With DFT-PBEsol, we obtain for the Σ7 (321)[-111] symmetric tilt grain boundary in fcc Cu (pulled along its normal at 0 K with the lateral lattice held, 50-site bicrystal 4.4 Å across at its narrowest with boundaries 12 Å apart, 450 eV cutoff, strain counted from the clean bicrystal's length, tension positive) (remark: not fully relaxed) a normal stress (at 17.25% strain) of 12.3 GPa, a normal stress (at 18% strain) of 12.2 GPa, a normal stress (at 21% strain) of 11.7 GPa and a normal stress (at 24% strain) of 12.2 GPa.